| Crystal | Symmetry | Case | Functional | Remark | Energy of substitution [eV] |
|---|---|---|---|---|---|
| NaTh$_{3}$ | Pm$\bar{3}$m, no. 221 | Y-for-Na substitution (Y$_{\mathrm{Na}}$), 1 in every 8 substituted | r2SCAN+SOC | doubtful: it includes the strain energy of another functional's geometry | -1.49 |
| W3MoSSe7 | P3m1 | Ta substituting for W (site 3 of 3), 1 in 9 | DFT-LDA | doubtful: it includes the strain energy of another functional's geometry | -0.57 |
| CsAl$_{3}$ | F222, no. 22 | Sn-for-Al substitution (Sn$_{\mathrm{Al}}$) (4-fold site), 1 in every 18 substituted | PET-OMat-S (machine-learned potential) | - | -0.47 |
| ordered Ga$_{0.8}$Al$_{0.2}$P$_{0.4}$As$_{0.6}$ | Cm, no. 8 | Sb-for-As substitution (Sb$_{\mathrm{As}}$) (site 2 of 3), 1 in every 9 substituted | r2SCAN+D3(BJ) | doubtful: it includes the strain energy of another functional's geometry | 0.76 |
| ZrSnS$_{3}$Se | P3m1, no. 156 | In-for-Sn substitution (In$_{\mathrm{Sn}}$), 1 in every 4 substituted | PET-OMat-S+D3(BJ) (machine-learned potential) | - | 0.51 |
| Cu$_{3}$Se$_{2}$ | Cmm2, no. 35 | P-for-Se substitution (P$_{\mathrm{Se}}$) (8-fold site), 1 in every 12 substituted | DFT-LDA | doubtful: it includes the strain energy of another functional's geometry | 0.32 |
| MgAuGa | P31m, no. 157 | Ag-for-Au substitution (Ag$_{\mathrm{Au}}$) (next to 6 Ga and 3 Mg), 1 in every 9 substituted | DFT (PBEsol) | - | 0.75 |
| Li$_{3}$Ga$_{2}$ | R$\bar{3}$m, no. 166 | Sn-for-Ga substitution (Sn$_{\mathrm{Ga}}$), 1 in every 14 substituted | PET-OMat-S (machine-learned potential) | - | -0.02 |
| MgY$_{2}$S$_{4}$ | I4$_{1}$/amd, no. 141 | Ti-for-Y substitution (Ti$_{\mathrm{Y}}$), 1 in every 8 substituted | DFT (PBEsol) | - | 2.29 |
| Cd3SSeTe | P3m1 | Br substituting for S (site 2 of 2), 1 in 6 | r2SCAN meta-GGA | - | 0.71 |
| Mo$_{6}$IrPt | Pm$\bar{3}$, no. 200 | Ni-for-Pt substitution (Ni$_{\mathrm{Pt}}$), 1 in every 4 substituted | AM05 | doubtful: it includes the strain energy of another functional's geometry | 0.50 |
| NaCl-type YP | - | Ba-for-Y substitution (Ba$_{\mathrm{Y}}$), 1 in every 16 substituted | r2SCAN meta-GGA | - | 3.02 |